Calculated properties

Pd replacing Ir in hexagonal Y3Ir2RhZn3 (P-62m, no. 189) (8.33% Pd) was studied in r2SCAN, where its lattice parameter a equals 7.077 Å, its unit-cell edge length c equals 3.921 Å, its mean dopant–neighbour distance over the 9 closest atoms equals 2.886 Å and its volume change per atom equals 0.189 %.
Within MS0, Ga substituting for V in zircon-type LuVO4 (I41/amd) (1 in 6) is found to have a total spin moment m_s of the cell of 2 μ_B and a maximum local spin moment of 0.369 μ_B.